Simulation summary

crystal, case, theory, remark, result
single Cu adatom on a coherently strained Pd bilayer on a substrate of Ru(0001), -, RPBE, not checked against measurements; the added element's arrangement is assumed, hopping diffusion barrier in the easiest direction 0.090 eV
first transition state for Si-N bond cleavage in the silicon nitride cluster model Si(OH)3-NHSi(OH)3 by H3PO4 in water, "3 further explicit waters, etchant at 1 mol/L, associative path; at this point: Si-O forms", B3LYP-D4/C-PCM, -, Si-N distance (bond to the leaving group) 1.888 Å; magnitude of the imaginary frequency 124 cm-1; Si-O distance (forming bond) 2.381 Å; angle between the forming bond and the bond to the leaving group 176 degrees
one Bi adatom on unsupported graphene with a four-atom hole (a C and its three first neighbours) whose 6 dangling bonds are each passivated by one H, at the transition state for passing through, r²SCAN+rVV10, -, distance from the sheet's mid-plane 0.29 Å; Bader charge of Bi 0.79 e; Hirshfeld moment of Bi 0.70 μB; net spin moment 1 μB; shortest Bi-C distance 2.25 Å; deformation energy of the sheet 3.04 eV
gas-phase dissociative electron attachment e⁻ + WCpH2 → WCpH + H⁻, -, ωB97M-V//ωB97X-D3(BJ), not checked against measurements; a ground state's spin is unsure, thermochemical threshold energy at 0 K 2.35 eV
"initially bare Cu(110), after adsorbing 1.4 H per nm²", 0.72 nm² cell, r²SCAN+rVV10, -, number of broken back bonds in the cell 0.0
the gas-phase dissociation GeCl3(OSiMe3) → GeCl2(OSiMe3) + Cl, -, B2GP-PLYP-D3(BJ)//ωB97X-D3(BJ), not checked against measurements, bond dissociation energy at 0 K 3.89 eV
fluorine substituting for oxygen in amorphous indium gallium oxide with In:Ga = 1:2, "at an O site originally bonded to Ga at 1.87 Å, Ga at 1.88 Å, Ga at 2.04 Å", HSE06 (relaxed in HSE06), a learned potential made the glass; not checked against measurements; one site in one model, "reaction energy of filling the O vacancy (negative if favourable) (from ½F2, charge 0 when empty and +1 when filled, Fermi level at the conduction band minimum) -4.44 eV; reaction energy of filling the O vacancy (negative if favourable) (from ½F2, charge +2 when empty and +1 when filled, Fermi level at the conduction band minimum) -4.20 eV"
baddeleyite-type HfO2, "F–H defect pair (F(O)–H(i)), on the O site with 4 Hf neighbours at a mean 2.20 Å, net spin 1 μB at charge -1 and 0 μB at charge -2, in a metastable form at charge -1", r²SCAN, it has rearranged away from the named sites; one charge is never the lowest (negative U); the host also self-traps holes; such energies were too low in their lab check, vertical emission energy if radiative (hole capture at charge -2) 3.59 eV